Calculated properties

Co<sub>2</sub>NbGe<sub>2</sub> (I4/mmm, #139) by DFT (PBEsol) (remark: without LO-TO splitting) => highest-frequency Γ mode without LO–TO splitting 354 1/cm